{"formula": "monoclinic GaAlSb₂", "sg": "Cm", "case": "(001) in-plane biaxial strain of -1%", "xc": "PBE", "D(E) averaged from about 0.2 eV below to about 0.2 eV above EF [states/eV per atom]": 0.406, "E(ε) − E(0) [meV/atom]": 1.649, "⟨σ∥⟩ (tension positive) [GPa]": -1.112}
{"formula": "trigonal TiCl₂ (titanium dichloride)", "sg": "P-3m1", "case": "under 0.5 GPa pressure", "xc": "optB88-vdW", "D(E) averaged from about 0.2 eV below to about 0.2 eV above EF [states/eV per atom]": 0.678, "electron spin polarization in an energy window around EF [%]": 12.96, "largest local spin magnetic moment μ_spin [μB]": 0.140}
{"formula": "tetragonal Sn₂ZnSe₃", "sg": "I4/mmm", "xc": "optB88-vdW", "D(E) averaged from about 0.2 eV below to about 0.2 eV above EF [states/eV per atom]": 0.073}
{"formula": "trigonal SrGaAl₂Si", "sg": "P-3m1", "case": "uniaxial strain ∥ [1-100]: +2%", "xc": "r²SCAN+SOC", "D(E) averaged from about 0.2 eV below to about 0.2 eV above EF [states/eV per atom]": 0.303}